## CrMn3Rh12 (P4/mmm)
r²SCAN+SOC results
spin magnetization μ₀M: 0.13 T